| compound | case | method | remark | E$_{B}$(O 1s) (adsorbate-free surface E$_{vac}$ = 0, calibrated to one experimental line) [eV] | binding energy offset of the oxygen 1s photoemission peak from the substrate's own peak [eV] | O 1s CLS in the initial-state approximation, relative to the substrate peak [eV] | final-state component of the O 1s CLS (referenced to the substrate line) [eV] |
|---|---|---|---|---|---|---|---|
| α-cristobalite SiO$_{2}$(101) surface with 4.9 single silanol groups per nm² | O atom (in Cl2HMoO2; bonded to H and Mo; donating an H bond to O) of the adsorbed product of the step O-MoOCl3* + H2O → O-MoOCl2(OH)* + HCl (earlier: MoOCl4 binds at O-H and loses Cl as HCl), coverage 0.61 per nm² | r²SCAN ΔSCF on r²SCAN+rVV10 geometries | its lab check passed, but had no case like this; the product may have lower forms | 537.49 | -0.48 | 0.66 | -1.14 |